First-principles data

crystal & space group & case & theory & remark & result \\
\hline
Ru$_6$Ta$_5$Ti & P2/m & -1% biaxial strain in the (010) plane & MACE-MPA-0 (machine-learned potential) & - & energy difference ΔE with respect to the unstrained lattice 3.412 meV per atom; average in-plane stress (tensile positive) -3.491 GPa \\
Cu$_2$O & Pn$\bar{3}$m & +3% shear strain between [001] and [110] & PET-OMat-S (machine-learned potential) & - & energy difference ΔE with respect to the unstrained lattice -0.065 meV per atom; σ$_{shear}$ -0.376 GPa \\
AsGa$_2$In$_2$Sb$_3$ & Pm & -3% biaxial strain in the (100) plane & optB88-vdW & - & energy difference ΔE with respect to the unstrained lattice 18.07 meV per atom; average in-plane stress (tensile positive) -3.148 GPa \\
As$_2$CCa$_2$Sc$_2$ & P$\bar{6}$m2 & +2.4% uniaxial strain along [0001] & PBEsol & - & energy difference ΔE with respect to the unstrained lattice 3.529 meV per atom; stress along the uniaxial loading direction (positive for tension) 2.287 GPa \\
O$_4$SiSn & P2$_1$ & +3% biaxial strain in the (001) plane & PBE & - & energy difference ΔE with respect to the unstrained lattice 3.394 meV per atom; average in-plane stress (tensile positive) 0.981 GPa \\
ε-CoSi & - & -4.5% uniaxial strain along [110], other dimensions held & PBEsol & - & energy difference ΔE with respect to the unstrained lattice 31.20 meV per atom \\
kesterite Cu$_2$S$_4$SnZn & - & +1.5% shear strain between [001] and [110] & PBEsol & - & energy difference ΔE with respect to the unstrained lattice 0.595 meV per atom; σ$_{shear}$ 0.655 GPa \\
Mg$_3$Pb$_5$S$_7$Se & R3m & +0.8% biaxial strain in the (0001) plane & PET-MAD-S 1.6 (machine-learned potential) & - & energy difference ΔE with respect to the unstrained lattice 0.863 meV per atom; average in-plane stress (tensile positive) 0.739 GPa \\
alpha-MoTe$_2$ & - & +1.5% biaxial strain in the (0001) plane & LDA & - & energy difference ΔE with respect to the unstrained lattice 5.598 meV per atom; average in-plane stress (tensile positive) 2.364 GPa \\
CaMnSSe & Cm & +0.8% uniaxial strain along [100] & PET-OMat-S (machine-learned potential) & - & energy difference ΔE with respect to the unstrained lattice 0.318 meV per atom; stress along the uniaxial loading direction (positive for tension) 0.553 GPa \\
MnTe & P6$_3$/mmc & +1% biaxial strain in the (0001) plane & SevenNet-l3i5 (machine-learned potential) & doubtful: it relaxed to a cell whose proportions differ from the given one's by over 8% & energy difference ΔE with respect to the unstrained lattice 1.360 meV per atom; average in-plane stress (tensile positive) 0.963 GPa \\
Co3NiSi8 & C2/m & -0.5% biaxial strain in the (001) plane & SevenNet-0 (machine-learned potential) & - & energy difference ΔE with respect to the unstrained lattice 0.143 meV per atom; average in-plane stress (tensile positive) -0.317 GPa \\